DFT results

We ran BLYP on Mg2LiAg (Fm-3m) and found that its ΔEf is -0.3 eV atom⁻¹.
We ran rSCAN on Al₄As₃Sb (Pmm2, #25) (remark: doubtful: it includes the strain energy of another functional's geometry) and found that its ΔEf is -0.5 eV atom⁻¹.
We ran SevenNet-l3i5 (machine-learned potential) on Ca₂ZnO₃ (Immm, #71) and found that its ΔEf is -2.3 eV atom⁻¹.
When W₃C₂ (R3̄c, #167) is calculated with DFT-PBEsol, the ΔEf is 0.0 eV atom⁻¹.
When LaAuCu₄ (F4̄3m, #216) is calculated with PET-OMat-S (machine-learned potential), the ΔEf is -0.3 eV atom⁻¹.
When Rb₅Na₃S₄ (Pm, #6) is calculated with DFT-PBEsol, the ΔEf is -1.0 eV atom⁻¹.
We ran DFT-PBEsol on KRb₃Pd₂H₄ (Amm2, #38) and found that its ΔEf is -0.2 eV atom⁻¹.
When BaMg4Sn2Si (P4/mmm) is calculated with DFT (LDA), the ΔEf is -0.4 eV atom⁻¹.
When Ca₃ZnO (Pm3̄m, #221) is calculated with hybrid DFT (HSE06) (remark: doubtful: it includes the strain energy of another functional's geometry), the ΔEf is -1.2 eV atom⁻¹.
When Ag2HPS4 (P1) is calculated with DFT (r2SCAN), the ΔEf is -0.3 eV atom⁻¹.
We ran DFT (LDA) on PdPtS₄Cl₄ (P1̄, #2) and found that its ΔEf is -0.6 eV atom⁻¹.
We ran hybrid DFT (HSE06) on Ac4N2Se3 (C2/m) (remark: doubtful: it includes the strain energy of another functional's geometry) and found that its ΔEf is -1.9 eV atom⁻¹.